Computed values

Compound & Symmetry & Functional & Result \\
\hline
Fe4B6O13 & Cc & r²SCAN+U, with HSE06's ε∞ & static relative permittivity 6.7 \\
Ce2CdN2Se2 & P42/nmc & r2SCAN & volume per atom 20.9 Å³/atom \\
Ba2LaGaSe5 & Ima2 & SCAN & formation energy from the elements -1.88 eV atom⁻¹ \\
SnGeSeS & Pmn2_1 & r2SCAN & ⟨m_h*⟩ parallel to the layers (r²SCAN) 0.38 m₀ \\